Calculated properties

| Compound | Space group | Functional | Mean nearest-neighbour (NN) distance of hafnium for a coordination number of 4 [Å] |
|---|---|---|---|
| monoclinic Hf1 N4 Si2 | P2_1/m | PBEsol | 2.033 |